lone rhodium adatom at an A step on Rh(111) whose edge has manganese in every second site by r2SCAN+rVV10 (remark: this method missed its lab check on metal adatoms; the adatom is metastable, as it's lower once it enters or rearranges the surface; the added element's arrangement is assumed) -> adsorption energy at the step's foot, from the free atom (negative if bound) -5.395 eV
lone iridium adatom at an A step on Ir(111) whose edge has cobalt in every second site by RPBE (remark: the same calculation in r2SCAN+rVV10 missed its lab check on metal adatoms; the adatom is metastable, as it's lower once it enters or rearranges the surface; the added element's arrangement is assumed) -> adsorption energy at the step's foot, from the free atom (negative if bound) -6.056 eV
Mo monomer at a close-packed step on Cu(100) by DFT (PBEsol) (remark: the same calculation in r2SCAN+rVV10 missed its lab check on metal adatoms; the adatom is metastable, as it's lower once it enters or rearranges the surface) -> adsorption energy at the step's foot, from the free atom (negative if bound) -3.888 eV
Rh monomer at a close-packed step on Mo(110) by RPBE (remark: the same calculation in r2SCAN+rVV10 missed its lab check on metal adatoms) -> adsorption energy at the step's foot, from the free atom (negative if bound) -5.621 eV